DFT results

According to rMS-RPBEl, triclinic ordered Au$_{5}$Sn$_{0.5}$Ge$_{0.5}$ in P$\bar{1}$, #2 (remark: doubtful: it includes the strain energy of another functional's geometry) has an excess enthalpy over a mechanical mixture of C2/m Au$_{5}$Ge and C2/m Au$_{5}$Sn of -0.380 meV atom⁻¹.